DFT results

4H-SiC(112̄0):H, reaction SiHCl(g) + H* → SiH2Cl* (insertion in a surface bond) at a surface Si atom, 1.07 nm² surface cell
functional: r2SCAN+rVV10
Bader charge of the reacting H atom at the transition state: -0.75 e